Calculated properties

| formula | symmetry | system | theory | computed band-gap energy [eV] | experiment |
|---|---|---|---|---|---|
| rocksalt HfN | Fm3̄m | -2.4% [111] uniaxial strain | HISS+SOC | 0.00 | unstrained HfN (Fm-3m): band gap 0 eV (a metal, no gap) |
| rutile-type ZrO2 | P42/mnm | at 2 GPa | mTASK | 5.20 | ZrO2 (phase not stated) at ambient pressure: band gap 5.8 eV |
| Al₃B₄N₇ | R3m | 5 GPa | r2SCAN meta-GGA | 3.66 | - |
| AsSe₃S₂F | P1 | - | HSE06+D3(BJ) | 1.64 | - |